Simulation summary

CrCu2S4 (P-42m), +1% (001) biaxial strain
functional: LDA
remark: without LO-TO splitting
highest zone-center phonon frequency: 492 cm⁻¹

GaBiO3 (Cm), -1% (001) biaxial strain
functional: r²SCAN
energy relative to the unstrained cell: 1.941 meV/atom
mean in-plane stress, positive in tension: -2.370 GPa

Ba2ZrPtO6 (Fm-3m)
functional: LDA
computed band gap: 1.54 eV

GaAl3N4 (R-3m)
functional: r²SCAN
volume: 8.5 Å³ per atom